Formula & Case & Method & Remark & Result \\
\hline
Si & nearest-neighbor Au$_{Si}$–Li$_{i}$ pair, charge -1, spin 1/2, about C1 symmetry, nucleus: Si with 3 Si at 2.34 to 2.37 Å, 1 Au at 2.44 Å and 1 Li at 2.71 Å, with the most spin & PBEsol on HSE06 geometries & the isotropic part lacks core polarization & isotropic ²⁹Si hyperfine coupling a -120 MHz; axial ²⁹Si hyperfine coupling b (A∥ = a + 2b) -23.0 MHz \\
fluorinated monoclinic ZrO$_{2}$($\bar{1}$11) surface at a F coverage of 18.0 nm⁻² & top Zr atom (originally bonded to 6 F; already out on the surface, 6.4 Å from its lattice site) carrying 4 CF3COO (the surface has 4 F fewer), in a rebuilt form of the surface, 1.33 nm² cell & r2SCAN+rVV10 & crowded by its periodic images; includes a rearrangement of the surface; the surface has many rebuilt forms, and lower ones may exist; the surface is metastable, as it has a lower form & Bader charge of the Zr atom 2.86 e; total Bader charge of the ligands -2.84 e; outward displacement of the Zr atom -0.42 Å; length of the Zr atom's shortest bond to the surface 2.13 Å; number of the Zr atom's remaining bonds to the surface 2 \\
reaction H2* → 2 H* on Si-terminated IrSi(011) (axes b < a < c) precovered with 7.6 Si per nm² & 1.57 nm² cell & RPBE//rev-vdW-DF2 & not checked against measurements & reaction energy (each species adsorbed separately) -0.90 eV \\
($\bar{1}$11)-oriented monoclinic HfO$_{2}$ with a hydroxylated surface holding 2.3 terminal OH, 2.3 bridged OH and 2.3 H$_{2}$O per square nanometre & N atom (in C9H17N2Zr; bonded to 2 C and Zr; N-C 1.45 Å, N-Zr 2.10 Å) of the adsorbed product of the step O-H* + ZrCp(NMe2)3 → O-Zr(C5H5)(NMe2)2* + HNMe2, coverage 0.76 per nm² & HSE06 ΔSCF on r2SCAN+rVV10 geometries & its lab check passed, but had no case like this; the product may have lower forms & core-level N 1s binding energy (from the vacuum level of the adsorbate-free surface, calibrated to one measured line) 402.00 eV \\